First-principles data

According to PBEsol + Boltzmann transport, D0a MoNi<sub>3</sub> (a < b setting) (remark: the same calculation in r2SCAN missed its lab check) has a ρ<sub>a</sub>(673 K), phonon-limited of 107 uOhm cm, a ρ<sub>ph</sub> along the b axis at 673 K of 23.8 uOhm cm, a c-axis phonon-limited resistivity at 673 K of 147 uOhm cm and a phonon-limited electrical resistivity at 673 K, averaged over directions of 51.5 uOhm cm.
At the r²SCAN + SOC + Boltzmann transport level, hexagonal Cu<sub>3</sub>Sn (space group #194) (remark: the same calculation in r2SCAN missed its lab check) shows a ρ<sub>a</sub>(673 K), phonon-limited of 18.1 uOhm cm, a c-axis phonon-limited resistivity at 673 K of 15.1 uOhm cm and a phonon-limited electrical resistivity at 673 K, averaged over directions of 17.0 uOhm cm.
At the PBEsol + Boltzmann transport level, hexagonal LuRh<sub>3</sub>B<sub>2</sub> (space group #191) (remark: the same calculation in r2SCAN missed its lab check; the mean free path is too short for Boltzmann transport to be reliable) shows a ρ<sub>a</sub>(673 K), phonon-limited of 195 uOhm cm, a c-axis phonon-limited resistivity at 673 K of 33.2 uOhm cm and a phonon-limited electrical resistivity at 673 K, averaged over directions of 74.3 uOhm cm.
At the RPBE + Boltzmann transport level, tetragonal YRh<sub>2</sub>Si<sub>2</sub> (space group #139) (remark: the same calculation in r2SCAN missed its lab check) shows a ρ<sub>a</sub>(673 K), phonon-limited of 61.9 uOhm cm, a c-axis phonon-limited resistivity at 673 K of 30.1 uOhm cm and a phonon-limited electrical resistivity at 673 K, averaged over directions of 45.8 uOhm cm.